Simulation summary

Ga$_2$Mg$_6$Sr (P4/mmm, tetragonal) was studied in DFT-r2SCAN, where its mean net atomic charge of Sr from Bader analysis equals 1.35 e, its mean net atomic charge of Mg from Bader analysis equals 0.54 e and its mean net atomic charge of Ga from Bader analysis equals -2.28 e.

AuRb$_2$I (R$\bar{3}$m, rhombohedral) was studied in r2SCAN+rVV10, where its mean net atomic charge of Rb from Bader analysis equals 0.80 e, its mean net atomic charge of Au from Bader analysis equals -0.80 e and its mean net atomic charge of I from Bader analysis equals -0.81 e.